DFT results

- 180° domain wall on the (21$\bar{3}$0) plane in wurtzite GaN, IDB* domain wall, kink-to-kink distance 2½ cells, elementary step carried by the kinks already present: HSE06 on r2SCAN+rVV10 geometries (remark: not checked against measurements) domain wall energy 353.8 mJ/m², activation energy per unit area for moving the entire domain wall one step 208.4 mJ/m²
- a single Rh adatom on Cu(111): transition-state theory on PBEsol with r2SCAN+rVV10's prefactor (remark: the same calculation in r2SCAN+rVV10 missed its lab check on barriers; functionals disagree on its spin; only a scale, as the barrier is under 3 kT) site-to-site jump frequency per path along the easiest direction at 25 °C 3.7e+11 s⁻¹, site-to-site jump frequency per path along the easiest direction at 100 °C 5.3e+11 s⁻¹, site-to-site jump frequency per path along the easiest direction at 250 °C 7.8e+11 s⁻¹, site-to-site jump frequency per path along the easiest direction at 400 °C 9.8e+11 s⁻¹
- loss of one Cl atom from adsorbed Ta(CH$_{3}$)$_{3}$Cl$_{2}$ to the surface, forming Ta(CH$_{3}$)$_{3}$Cl* and Cl*, on Al-terminated Al$_{3}$Ta(110): optB88-vdW//rev-vdW-DF2 (remark: the same calculation in rev-vdW-DF2 missed its lab check) apparent activation barrier, referenced to the gas-phase reactant -0.43 eV
- 24.7°/[110] asymmetric tilt boundary joining the ($\bar{6}$ 6 5) plane of one grain to the ($\bar{7}$ 7 1) plane of the other in CsCl-type RuAl: PBEsol + Landauer transport (remark: the same calculation in r2SCAN missed its lab check on pure metals' clean boundaries) resistance–area product (RA) 1.09 fΩ m², average electron reflection coefficient, incident from the ($\bar{6}$ 6 5) grain 60.3 %, average electron reflection coefficient, incident from the ($\bar{7}$ 7 1) grain 59.8 %, ballistic Landauer conductance per unit area 0.5486 ×10¹⁵ S/m²
- L12 Al3Sc(111) / 4 atomic planes of bcc W(110) / L12 Al3Sc(111) junction, bottom → top, 3:12:3 in-plane cells, strain ε$_{max}$ = 2.6%, 0° between close-packed rows, aligned leads: r2SCAN (remark: an idealized interface) interlayer spacing (between the W and the upper Al3Sc) 2.29 Å, minimum W-Al distance between the W layer and the top Al$_{3}$Sc layer 2.67 angstrom, minimum W-Sc distance between the W layer and the top Al$_{3}$Sc layer 2.84 angstrom
- a single Mo adatom on chlorinated monoclinic HfO2(-111), with 2.3 terminal Cl and 6.9 bridging Cl per nm², including any reaction with the surface: r2SCAN+rVV10 (remark: this method missed its lab check; it reacts with the surface, and a lower structure may well be missing) energy gain on adsorption of an isolated atom, E(slab) + E(free atom) − E(adatom/slab) 1.57 eV
- tetragonal (P42/nmc) HfO2 with Y on 6.25% of the cation sites and Ta on 6.25% of the cation sites, clamped to the polar phase's (001) plane at 0% biaxial strain, in its own lowest orientation, one quasi-random Hf28Y2Ta2O64 cell: PBEsol (remark: not checked against measurements; the tetragonal cell is distorted, and is tetragonal only on average) min(a$_{pc}$, b$_{pc}$, c$_{pc}$) 5.029 angstrom, middle pseudocubic lattice parameter 5.075 angstrom, longest pseudocubic lattice parameter 5.235 angstrom
- amorphous In-Ga-Zn oxide (In:Ga:Zn = 1:1:2), O atom (bonded to 2 In and 1 Ga; 3.26 Å from the defect) at an O vacancy holding two H (charge +2; as one H on metal and a hydroxyl; the missing O was bonded to 1 In, 1 Ga and 2 Zn; nearest metals In at 2.0 Å, Zn at 2.2 Å, Zn at 2.4 Å, Ga at 2.6 Å and Zn at 3.5 Å): LAK on r2SCAN geometries (remark: such values missed their lab check; a learned potential made the glass; includes a lasting rearrangement of the glass; the sign means little, as η is near 1) ¹⁷O quadrupolar coupling constant C_Q 3.35 MHz
- amorphous In-Ga oxide (In:Ga = 1:2), O atom (neighbours Ga at 1.87 Å (which has 4 O), Ga at 1.88 Å (3 O), In at 2.24 Å (5 O); 3.18 Å from the defect) at an O vacancy (charge +1; the missing O was bonded to 2 In and 1 Ga; nearest metals Ga at 1.9 Å, In at 2.1 Å, In at 2.4 Å, Ga at 3.0 Å and Ga at 3.4 Å): HSE06 on r2SCAN geometries (remark: not checked against measurements; a learned potential made the glass; this form is never the stable one in HSE06) ¹⁷O isotropic hyperfine coupling constant -33.7 MHz, smallest-magnitude principal value of the ¹⁷O hyperfine tensor -21.8 MHz, intermediate-magnitude principal value of the ¹⁷O hyperfine tensor -22.2 MHz, principal value of A(¹⁷O) with the largest magnitude -57.2 MHz
- SiF3CH3 adsorbed on Si-terminated hexagonal MoSi2(10-11): r2SCAN+rVV10//rev-vdW-DF2 (remark: the same calculation in rev-vdW-DF2 missed its lab check) chemisorption or physisorption energy (negative if bound) -0.34 eV, formation energy relative to CH$_{4}$(g), SiH$_{4}$(g), HF(g) and H$_{2}$(g) -4.46 eV
- AlN (wurtzite), Nd content 25% of cation sites, σ = 0, single SQS configuration, Al$_{36}$Nd$_{12}$N$_{48}$: r2SCAN+rVV10 mean Born effective charge of Al, ⊥ c 2.64 e, mean Z*$_{∥}$(Al), parallel to c 2.72 e, mean Born effective charge of Nd, ⊥ c 3.47 e, mean Z*$_{∥}$(Nd), parallel to c 3.61 e, mean Born effective charge of N, ⊥ c -2.85 e, mean Z*$_{∥}$(N), parallel to c -2.95 e
- gaseous BrF⁻, doublet, anion of: bromine monofluoride: ωB97X-D3(BJ) Hirshfeld partial charge on bromine -0.50 e, Hirshfeld partial charge on fluorine -0.50 e, Br Hirshfeld spin population 0.61, F Hirshfeld spin population 0.39